DFT results

| Crystal | Symmetry | Functional | Result |
|---|---|---|---|
| triclinic RbMnAs2O7 | #2 | r²SCAN+U | mean Rb Bader volume 26.3 Å^3; mean Mn Bader volume 7.9 Å^3; mean As Bader volume 7.9 Å^3; mean O Bader volume 16.1 Å^3 |
| tetragonal Ta-Ni-Rh compound Ta2NiRh | #99 | r²SCAN | mean Ta Bader volume 15.0 Å^3; mean Ni Bader volume 13.1 Å^3; mean Rh Bader volume 17.3 Å^3 |
| Zn2SeS | P-4m2 | r²SCAN | mean Zn Bader volume 13.9 Å^3; mean Se Bader volume 29.9 Å^3; mean S Bader volume 26.8 Å^3 |
| La3PtGe2 | Pnma | r²SCAN | mean La Bader volume 25.4 Å^3; mean Pt Bader volume 26.6 Å^3; mean Ge Bader volume 31.1 Å^3 |
| Zr4RhZn3 | P4/mmm | r²SCAN | mean Zr Bader volume 15.9 Å^3; mean Rh Bader volume 22.6 Å^3; mean Zn Bader volume 19.7 Å^3 |
| tetragonal Pd-Pt-Au-Al compound PdPtAuAl | #99 | r²SCAN | mean Pd Bader volume 18.1 Å^3; mean Pt Bader volume 20.2 Å^3; mean Au Bader volume 17.8 Å^3; mean Al Bader volume 4.8 Å^3 |
| orthorhombic CsNO3 (cesium nitrate) | #59 | r²SCAN | mean Cs Bader volume 34.4 Å^3; mean N Bader volume 5.9 Å^3; mean O Bader volume 15.8 Å^3 |
| FeIrPt2 | Cmmm | r²SCAN | mean Fe Bader volume 9.9 Å^3; mean Ir Bader volume 15.3 Å^3; mean Pt Bader volume 16.2 Å^3 |
| orthorhombic NaBi3O4Br2 | #38 | r²SCAN | mean Na Bader volume 9.2 Å^3; mean Bi Bader volume 20.2 Å^3; mean O Bader volume 14.0 Å^3; mean Br Bader volume 35.3 Å^3 |
| tetragonal La-Au-Ga-Al compound LaAu2GaAl | #129 | r²SCAN | mean La Bader volume 22.3 Å^3; mean Au Bader volume 28.5 Å^3; mean Ga Bader volume 16.1 Å^3; mean Al Bader volume 8.6 Å^3 |
| orthorhombic ZnP2 (zinc diphosphide) | #33 | r²SCAN | mean Zn Bader volume 15.2 Å^3; mean P Bader volume 21.9 Å^3 |
| triclinic silver molybdenum bromide AgMo6Br13 | #2 | r²SCAN+U+rVV10 | mean Ag Bader volume 22.6 Å^3; mean Mo Bader volume 13.9 Å^3; mean Br Bader volume 32.8 Å^3 |
| monoclinic TlUSe2Cl | #11 | r²SCAN+rVV10 | mean Tl Bader volume 31.3 Å^3; mean U Bader volume 20.6 Å^3; mean Se Bader volume 33.9 Å^3; mean Cl Bader volume 33.8 Å^3 |
| triclinic CH6Cl3PZn | #1 | r²SCAN+rVV10 | mean Zn Bader volume 12.1 Å^3; mean C Bader volume 13.4 Å^3; mean P Bader volume 8.2 Å^3; mean H Bader volume 7.4 Å^3; mean Cl Bader volume 31.8 Å^3 |
| monoclinic InP3O9 (indium metaphosphate) | #9 | r²SCAN | mean In Bader volume 11.3 Å^3; mean P Bader volume 2.8 Å^3; mean O Bader volume 16.7 Å^3 |
| tetragonal Sr-Au-Zn-Al compound Sr2Au4Zn3Al | #115 | r²SCAN | mean Sr Bader volume 19.1 Å^3; mean Au Bader volume 29.2 Å^3; mean Zn Bader volume 15.6 Å^3; mean Al Bader volume 11.0 Å^3 |